Computed values

compound  symmetry  system  functional  result
CaMg11Pd  C2/m  neutral Ca vacancy, 52-atom cell, from the pure elements  r2SCAN  energy of formation 2.31 eV
Ba2PdSn6(10-10) surface  P-3m1, #164  11.9 Å film  r2SCAN+SOC  E_vac − E_F 2.93 eV